a bilayer of GaSe-type GaInS2 (S-In-Ga-S from the bottom) on SnS2 midway between AbC AbbA and AbC BccB stacking (stacking listed bottom to top, anions in uppercase, layers strained to a common in-plane lattice constant) was studied in LDA (remark: not checked against measurements), where its energy relative to AbC AbbA stacking equals 16.57 meV per unit cell, its interlayer spacing between the facing atomic planes equals 2.983 Å and its electrostatic potential step (vacuum above minus below) equals 416.7 mV. Within r²SCAN-D4//ωB97X-D3(BJ), an intermediate of the gas-phase ligand exchange Ir(EtCp)(cod) + AlCl3 → Ir(cod)Cl + Al(EtCp)Cl2 (singlet, with both the old and the new bonds; cod: 1,5-cyclooctadiene) (remark: not checked against measurements) is found to have an enthalpy at 298 K relative to the separated reactants of -40.6 kJ/mol. Within harmonic transition-state theory on r²SCAN+rVV10//rev-vdW-DF2, the reaction SiHCl3* → SiCl3* + H* on Si-terminated CoSi2(111) precovered with 3.4 acac per nm² (1.49 nm² cell, acac: acetylacetonate) (remark: the same calculation in rev-vdW-DF2 missed its lab check on clean surfaces' barriers; the layer rearranges into a lower form than its reference; the layer has a lower arrangement that the search missed; counts from the reactant's rearranged layer; the barrier may be too low, as DFT didn't follow the whole path; a lower path may have been missed; may be too fast, as any rise to the separated fragments isn't counted) is found to have a log10 of the forward rate constant in s⁻¹ (200 °C) of -11.5, a log10 of the forward rate constant in s⁻¹ (300 °C) of -7.3 and a log10 of the forward rate constant in s⁻¹ (400 °C) of -4.4. Within r²SCAN+rVV10, the reaction H(surface) + HBr(g) → Br(surface) + H2(g) on 4H-SiC(0001) (top Si atoms each bonded to one H) after replacing 3.1 H/nm² with Br (A = 0.98 nm² per surface cell) (remark: this method missed its lab check on metals; on the hexagonally stacked one of this polytype's two terraces) is found to have a mean reaction energy (from zero up to this coverage) of -0.95 eV and a mean reaction energy (from 1.0 per nm² up to this coverage) of -0.95 eV. Within r²SCAN molecular dynamics, one impact of a neutral 25 eV He atom on restructured amorphous Si3N4 with fluorine and NH (normal incidence aimed 1.77 Å from H and 1.30 Å from N, the first 0.7 Å above the top and the second at the top, slab at 0 K) (remark: not checked against measurements; one trajectory, not a mean; a learned potential made the glass) is found to have a number of the slab's bonds left broken of 0.00. An O atom (bonded to 2 Hf at 1.95 to 1.99 Å and 1 W at 2.15 Å; 2.0 Å from the defect's centre; 2.2 Å into the monoclinic HfO2(010) from the electrode's outer plane) at an O vacancy (3.9 Å into the monoclinic HfO2(010) from the electrode's outer plane) in a stack of monoclinic HfO2(010) between W(110) electrodes with 5.6 more O per nm² was studied in r²SCAN ΔSCF (remark: atoms' shifts narrowly missed their lab check; one small model of the interface; includes a wider rearrangement of the stack; the oxide's binding energies are probably too high), where its core-level O 1s binding energy (from the Fermi level, calibrated to one measured line) equals 530.79 eV. Within non-spin-polarized r²SCAN+rVV10//rev-vdW-DF2, the reaction CH3C(CH2)N* → CH3C(CH)N* + H* on NiSi(010) (remark: the same calculation in rev-vdW-DF2 missed its lab check; these minima needn't be the lowest) is found to have a forward barrier from the local minimum just before the transition state of 0.806 eV and a reverse barrier from the local minimum just after the transition state of 0.450 eV. The etch step (*O)(*Si)(*SiF)SiF + HF(g) → (*O)(*Si)SiF2 + *SiHF (HF breaking the Si-Si dimer bond; O inserted in one of its back bonds) on Si(100)(2×1) with two F atoms per dimer (one on each Si) (1.18 nm² slab model) was studied in HSE06-D3(BJ)//r²SCAN+rVV10 with a CCSD(T) cluster correction (remark: not checked against measurements), where its adsorption energy before reaction (negative if bound) equals -0.35 eV. an N dangling bond (backed by three Ga) with added F near the interface of Al2SiO5 on GaN(0001) (1.2 Å into the GaN from interface 2, the N face, (000-1), of GaN against Al2SiO5) was studied in r²SCAN (remark: one site in one model; the site was built around H, so may be tight; a lower structure may be missing; the passivant doesn't stay bonded at the defect; the defect moves or rebonds away from this site; its depth differs with its charge; not checked against measurements), where its binding energy (positive if bound) relative to a free F atom (charge -1 before and after) equals 3.77 eV, its binding energy (positive if bound) relative to a free F atom (Fermi level at mid-gap of GaN) equals 3.77 eV and its binding energy (positive if bound) relative to a free F atom (Fermi level at the CBM of GaN) equals 4.48 eV. Within DD-PBE0 on HSE06 geometries, a ruthenium dopant on a tin site in rutile stannic oxide [#136] (charge +1, spin 3/2, about D2h symmetry, nucleus: Ru with 6 O at 1.95 to 1.98 Å, part of the defect and with the most spin) is found to have a net spin on the atom (in its Voronoi cell) of 2.165 electrons. Within LAK on r²SCAN geometries, AlAs (F-43m) at 6.25% Si occupancy of the As site (1.4×10²¹ Si atoms per cm³) (periodic dopants in charge state q = 0, undoped lattice parameters from r2SCAN, w/o SOC) (remark: not checked against measurements; the mass is rough, as the band is strongly mixed) is found to have a band velocity relative to the undoped band's (corrected for the array's band folding, at the Fermi surface) of 1.02. Within r²SCAN, Ba on Hf's site next to a vacancy of O in monoclinic HfO2 [P21/c] (on the O site with 3 Hf neighbours at a mean 2.08 Å, net spin 0 μB at charge -2 and 1 μB at charge -3) (remark: a lower electronic state was found; one charge would lose its carrier to a band; such energies were too low in their lab check) is found to have a vertical photoionization energy (electron release from charge -3) of 0.61 eV.